Computed values

Ce3SnO8 (Pm-3m) | MACE-MPA-0 (machine-learned potential) (remark: doubtful: the cell and its end members may not have kept one structure) | energy of mixing from CeO2 and SnO2 in the Fm-3m structure: 60.35 meV/atom